First-principles data

MgNiPdF6 in P42nm / hybrid DFT (HSE06) / calculated Eg^dir: 4.01 eV
Ti2IrPd in P4/mmm / DFT (r2SCAN) / density of states at the Fermi level with spin-orbit coupling: 0.69 per eV per atom
Na3Sc2AlO6 in C2/m / r²SCAN shifted to the HSE06 gap / refractive index n (λ → ∞): 1.78 / high-frequency dielectric constant: 3.18 / real refractive index (589 nm): 1.81 / long-wavelength birefringence: 0.090 / birefringence at 589 nm: 0.096 / Abbe number: 46
NbVB in I4/mmm / DFT (r2SCAN) / EFG tensor eigenvalue Vzz for Nb: -3.92 ×10²¹ V/m² / asymmetry parameter of the electric field gradient at Nb: 0.00 / magnitude of e²qQ/h at the Nb site: 30.3 MHz / frequency of the uppermost Nb NQR line: 5.05 MHz / EFG tensor eigenvalue Vzz for V: -3.04 ×10²¹ V/m² / asymmetry parameter of the electric field gradient at V: 0.66
Ba6Sn2P in P21/c, 119Sn Mössbauer spectrum / DFT (r2SCAN) / Sn IS vs. CaSnO3 or SnO2: 1.99 mm/s / nuclear quadrupole splitting of Sn: 0.38 mm/s / EFG tensor eigenvalue Vzz for Sn: 4.01 ×10²¹ V/m² / asymmetry parameter of the electric field gradient at Sn: 1
RbNa2BiF6 in R3 / DFT (r2SCAN) / calculated Eg^dir: 5.43 eV / calculated electronic band gap Eg with SOC included: 4.79 eV
Mg5NiAg4 in P4/mmm / DFT (r2SCAN) / orbital-resolved DOS at EF for Ni 3d (eV⁻¹ per Ni atom): 0.73 / orbital-resolved DOS at EF for Ag 4d (eV⁻¹ per Ag atom): 0.028
Ag7NbS6 in P1 / hybrid DFT (HSE06) / calculated Eg^dir: 1.53 eV / calculated electronic band gap Eg with SOC included: 1.52 eV
KNiBr3 in P63/mmc / hybrid DFT (HSE06) / calculated bandgap: 3.56 eV
Eu6UO12 in R-3 / DFT (r2SCAN) / E_f: -3.29 eV/atom
ZrMnGa5 in P4/mmm / DFT (r2SCAN) / per-atom electron population of the occupied Ga(4p) states: 2.1 / band center ε_4p − EF of occupied Ga states: -3.80 eV
CaSc2Se4 in Cmcm / DFT (r2SCAN) / convex hull distance ΔE_hull: 26 meV atom⁻¹ / atomization energy per atom: 4.94 eV/atom / D_calc: 4.44 g/cm^3
C2H9NO6P2 in P-1 / r²SCAN+rVV10 / second-order elastic constant C44: 8.8 GPa / second-order elastic constant C55: 8.6 GPa / second-order elastic constant C66: 15.7 GPa / second-order elastic constant C14: 1.2 GPa / second-order elastic constant C15: 4.8 GPa / second-order elastic constant C16: -5.2 GPa
Ag3NbCl8 in C222 / hybrid DFT (HSE06) / calculated Eg^dir: 1.95 eV / calculated electronic band gap Eg with SOC included: 1.92 eV
ordered Pd3In0.5Al0.5 in P4/mmm / DFT (r2SCAN) / plasma energy: 5.08 eV / Fermi-surface rms average of vF: 4.50 ×10⁵ m/s / product of electrical resistivity ρ and carrier mean free path λ: 10.3 ×10⁻¹⁶ Ω m² / lowest free-carrier plasma energy: 4.90 eV / maximum Drude plasma frequency: 5.17 eV / product of bulk resistivity and mean free path (ρ0λ) along the optimal axis: 10.1 ×10⁻¹⁶ Ω m²
ZrAgAu6 in C2/m / DFT (r2SCAN) / CIE L*: 78 / CIELAB red-green coordinate a*: 0.00 / CIELAB b*: -2 / CIELAB chroma C*: 2
CrPdP in P-62m / DFT (r2SCAN) / Cr local moment: 3.23 μB / Pd local moment: -0.10 μB
CdMnSnCl6 in P-31c, 119Sn Mössbauer spectrum / r²SCAN+rVV10 / Sn IS vs. CaSnO3 or SnO2: 4.37 mm/s / nuclear quadrupole splitting of Sn: 0.00 mm/s / EFG tensor eigenvalue Vzz for Sn: 0.052 ×10²¹ V/m² / asymmetry parameter of the electric field gradient at Sn: 0.00
SrZnSn in P63/mmc / DFT (r2SCAN) / 450 nm reflectance: 38 % / 550 nm reflectance: 54 % / 633 nm reflectance: 58 % / 650 nm reflectance: 58 %
Na2Tl2MnO6 in C2/m / DFT (r2SCAN) / avg. Bader vol. (Na): 8.7 Å^3 / avg. Bader vol. (Tl): 16.4 Å^3 / avg. Bader vol. (Mn): 6.8 Å^3 / avg. Bader vol. (O): 15.1 Å^3
YPt2Ga2 in I4/mmm / DFT (r2SCAN) / mean atomic volume: 18.6 Å³ per atom
weberite-type Na2NiGaF7 / r²SCAN+U / avg. Bader vol. (Na): 8.9 Å^3 / avg. Bader vol. (Ni): 8.6 Å^3 / avg. Bader vol. (Ga): 6.5 Å^3 / avg. Bader vol. (F): 14.5 Å^3
K4ZnO3 in P-1 / hybrid DFT (HSE06) / calculated bandgap: 3.24 eV
RuIr5Ga6 in Immm, 193Ir Mössbauer spectrum / DFT (r2SCAN) / site-averaged isomer shift δIS (rel. to Ir metal): -1.19 mm/s